Computed values

SrMgPt<sub>2</sub>Zn (I-4m2) / PET-MAD-S 1.6 (machine-learned potential) / bulk modulus 81 GPa
RhPd<sub>3</sub>As<sub>8</sub> (R-3) / SevenNet-0 (machine-learned potential) / bulk modulus 121 GPa
BaMg<sub>2</sub>AgIn (I4mm) / hybrid DFT (HSE06) / bulk modulus 34 GPa
In<sub>2</sub>AlGaP<sub>2</sub>As<sub>2</sub> (P2) / DFT-PBEsol / bulk modulus 69 GPa